Task: estimate the DFT (r2SCAN) result for HfTiAs$_2$ (R3m, rhombohedral).
Answer: 450 nm reflectance 49 %, 550 nm reflectance 45 %, 633 nm reflectance 48 % and 650 nm reflectance 48 %

Task: estimate the DFT (r2SCAN) result for Hf4GaP (I422).
Answer: 450 nm reflectance 46 %, 550 nm reflectance 46 %, 633 nm reflectance 48 % and 650 nm reflectance 49 %